DFT results

Task: estimate the PBEsol ΔSCF on r2SCAN+rVV10 geometries result for a surface Mo atom (bonded to O and 10 Mo, and to O of the adsorbate; 1.1 Å below the adsorbate-free surface's top heavy atom) beside intact adsorbed acetone on Mo(110), with half a layer of O in threefold hollows (2×1) (coverage 0.89 per nm²).
Answer: Fermi-referenced Mo 3d5/2 XPS binding energy calibrated to a single measured peak 228.18 eV and Mo 3d5/2 BE shift from the substrate signal 0.28 eV